DFT results

Compound & Space group & Case & Functional & Remark & Result \\
\hline
SnMnSr$_{4}$O$_{8}$ & P4/mmm, No. 123 & N substituting for O (next to 1 Sn), 1 in every 16 substituted & DFT (PBEsol) & not the ground state & density of electronic states g(E) within roughly 0.4 eV on either side of the Fermi level 0.253 states/eV per atom; net magnetic moment of the simulation cell (spin only) 5 μ_B; maximum local spin moment 2.476 μ_B \\
Sc$_{2}$SbTe & R$\bar{3}$m, No. 166 & - & DFT (PBEsol) & - & density of electronic states g(E) within roughly 0.4 eV on either side of the Fermi level 0.514 states/eV per atom \\
Au$_{2}$EuGe$_{2}$ & I4/mmm, No. 139 & neutral missing Eu atom, 25-site supercell & TM & - & density of electronic states g(E) within roughly 0.4 eV on either side of the Fermi level 1.367 states/eV per atom; spin polarisation of the electronic states near the Fermi level 72.85 %; net magnetic moment of the simulation cell (spin only) 27.19 μ_B; maximum local spin moment 6.396 μ_B \\
ε-titanium(II) oxide & - & Ge substituting for Ti (6-fold site), 1 in every 18 substituted & hybrid DFT (HSE06) & - & density of electronic states g(E) within roughly 0.4 eV on either side of the Fermi level 0.098 states/eV per atom \\
Ti$_{3}$NbHfC$_{5}$ & R3m, No. 160 & - & r2SCAN+rVV10 & - & density of electronic states g(E) within roughly 0.4 eV on either side of the Fermi level 0.206 states/eV per atom \\
La4Pt3Cu & Pmm2 & - & DFT (PBEsol) & - & density of electronic states g(E) within roughly 0.4 eV on either side of the Fermi level 0.794 states/eV per atom \\
Si$_{7}$C & Pm, No. 6 & As substituting for Si (site 2 of 7), 1 in every 28 substituted & hybrid DFT (HSE06) & - & density of electronic states g(E) within roughly 0.4 eV on either side of the Fermi level 0.114 states/eV per atom \\
Rh$_{3}$MnCa$_{2}$ & R$\bar{3}$m, No. 166 & neutral Rh antisite on the Mn site, 36-site supercell & HISS & - & density of electronic states g(E) within roughly 0.4 eV on either side of the Fermi level 0.328 states/eV per atom; spin polarisation of the electronic states near the Fermi level 1.65 %; net magnetic moment of the simulation cell (spin only) 2.94 μ_B; maximum local spin moment 4.227 μ_B \\
LaEuI$_{4}$ & C2/c, No. 15 & Ti substituting for Eu, 1 in every 4 substituted & DFT (r2SCAN) & doubtful & density of electronic states g(E) within roughly 0.4 eV on either side of the Fermi level 0.220 states/eV per atom \\
Mo$_{2}$Nb$_{2}$O$_{9}$N & P1, No. 1 & small pair separation & DFT (PBEsol) & - & density of electronic states g(E) within roughly 0.4 eV on either side of the Fermi level 0.201 states/eV per atom; E(pair) − E(isolated defects) -0.888 eV \\
Ga$_{2}$CuInO$_{4}$ & C2/m, No. 12 & neutral missing Cu atom, 32-site supercell & DFT (r2SCAN) & - & density of electronic states g(E) within roughly 0.4 eV on either side of the Fermi level 0.117 states/eV per atom \\
Cu$_{11}$Sb$_{3}$ & Pm, No. 6 & - & hybrid DFT (HSE06) & - & density of electronic states g(E) within roughly 0.4 eV on either side of the Fermi level 0.173 states/eV per atom \\
alpha-tin(II) oxide & P4/nmm, No. 129 & Hf substituting for Sn, 1 in every 16 substituted & rev-vdW-DF2 & - & density of electronic states g(E) within roughly 0.4 eV on either side of the Fermi level 0.117 states/eV per atom \\
In$_{3}$Te$_{4}$ & R$\bar{3}$m, No. 166 & Nb substituting for In (site 1 of 2), 1 in every 12 substituted & optB88-vdW & - & density of electronic states g(E) within roughly 0.4 eV on either side of the Fermi level 0.445 states/eV per atom \\
Mo$_{8}$Ta$_{3}$ & C2/m, No. 12 & - & r2SCAN+rVV10 & - & density of electronic states g(E) within roughly 0.4 eV on either side of the Fermi level 0.463 states/eV per atom \\
ordered MoAs$_{0.75}$P$_{0.25}$ & Pm, No. 6 & Si substituting for As (site 1 of 3), 1 in every 12 substituted & BEEF-vdW & - & density of electronic states g(E) within roughly 0.4 eV on either side of the Fermi level 0.621 states/eV per atom \\
ordered Si$_{0.5}$Sn$_{0.5}$ & Fmmm, No. 69 & - & HISS & - & density of electronic states g(E) within roughly 0.4 eV on either side of the Fermi level 0.025 states/eV per atom \\
ZrSc7Pt4Zn2 & R-3m & far pair & r2SCAN+rVV10 & - & density of electronic states g(E) within roughly 0.4 eV on either side of the Fermi level 0.650 states/eV per atom \\
Ag$_{6}$Cu$_{2}$Pd & Immm, No. 71 & - & DFT (PBEsol) & - & density of electronic states g(E) within roughly 0.4 eV on either side of the Fermi level 0.272 states/eV per atom; excess enthalpy over a mechanical mixture of I4/mmm PdCu$_{8}$ and I4/mmm PdAg$_{8}$ 56.17 meV atom⁻¹ \\
MoCr2 & P63/mmc & neutral C interstitial, 36-atom cell & BEEF-vdW & - & density of electronic states g(E) within roughly 0.4 eV on either side of the Fermi level 1.220 states/eV per atom \\
D011 nickel trialuminide & - & Fe substituting for Al (3-fold site), x_Fe = 8.33% & hybrid DFT (HSE06) & - & density of electronic states g(E) within roughly 0.4 eV on either side of the Fermi level 0.175 states/eV per atom \\
ordered Ba$_{0.25}$Ca$_{0.75}$Al$_{2}$ & Cm, No. 8 & In substituting for Al (site 2 of 4), 1 in every 24 substituted & DFT (r2SCAN) & - & density of electronic states g(E) within roughly 0.4 eV on either side of the Fermi level 0.475 states/eV per atom \\
ordered W$_{2.5}$Mo$_{0.5}$Al & P$\bar{4}$m2, No. 115 & - & TPSS & - & density of electronic states g(E) within roughly 0.4 eV on either side of the Fermi level 0.399 states/eV per atom \\
Mn$_{3}$Ti$_{2}$Si & P6$_{3}$/mmc, No. 194 & neutral missing Mn atom, 36-site supercell & DFT (PBEsol) & - & density of electronic states g(E) within roughly 0.4 eV on either side of the Fermi level 1.100 states/eV per atom \\